Calculated properties

We ran DFT (r2SCAN) on ordered Sc0.5In0.5N (R3m) (-0.75% uniaxial strain along [0001]) and found that its energy relative to the unstrained structure is 0.524 meV/atom and its σ (uniaxial, tension positive) is -1.441 GPa.

We ran DFT (r2SCAN) on TiO2-II (Pbcn) (+1.2% uniaxial strain along [010]) and found that its energy relative to the unstrained structure is 0.999 meV/atom and its σ (uniaxial, tension positive) is 2.596 GPa.